PW91 predicts that a nanosheet of Sb2Se2Te (-1.6% in-plane biaxial strain) (remark: doubtful) has an ionization potential of 5.04 eV. HSE06 gives a (001) film of PbSe (about 9 Å thick, with Ba for the outermost Pb) an ionization potential of 4.08 eV. LDA gives a nanosheet of monoclinic WMoS2Se2 (Cm, no. 8) (2-layer) (remark: doubtful) an ionization potential of 5.40 eV. PBEsol predicts that the (010) facet of thenardite-type disilver sulfate (slab thickness = 11.3 Å) has an ionization potential of 6.13 eV. PBE gives the (010) facet of orthorhombic Ga3As2Sb (Imm2, no. 44) (slab thickness = 18.8 Å) an ionization potential of 4.59 eV. PBEsol gives the (11-20) facet of trigonal Cd2Hg2SeTe3 (P3m1, no. 156) (slab thickness = 6.8 Å) an ionization potential of 5.39 eV. LAK gives a nanosheet of rhombohedral ScFeCl6 (R3, no. 146) (2-layer) an ionization potential of 8.26 eV. vdW-DF-cx predicts that the (11-20) facet of trigonal Ga2AlAsSb2 (P3m1, no. 156) (slab thickness = 4.3 Å) has an ionization potential of 5.16 eV. PBE predicts that the (100) facet of orthorhombic strontium diiodide (SrI2) (Pnma, no. 62) (slab thickness = 18.9 Å) has an ionization potential of 6.28 eV. PBE predicts that the (001) facet of tetragonal sodium tetrathioarsenate (Na3AsS4) (P-42_1c, no. 114) (slab thickness = 10.8 Å) has an ionization potential of 5.98 eV. HSE06@PBE predicts that a (001) film of SiO2 (about 9 Å thick) has an ionization potential of 9.48 eV. r2SCAN+D3(BJ)-ATM predicts that the (001) facet of monoclinic aluminum orthotantalate (AlTaO4) (C2/m, no. 12) (slab thickness = 12.3 Å) has an ionization potential of 7.16 eV.